Task: estimate the one-shot HSE06 on r²SCAN+rVV10 orbitals and geometries result for a free-standing (-111) film of 6 cation layers cut from monoclinic (P21/c) HfO2 (bare, doped with 2 Al for Hf and 1 O vacancy per 44 Å² cell, dopants in the outermost cation layer) (remark: not checked against measurements).
Answer: dissolution energy of α-Al₂O₃ in the host, with monoclinic HfO2 expelled 0.815 eV per Al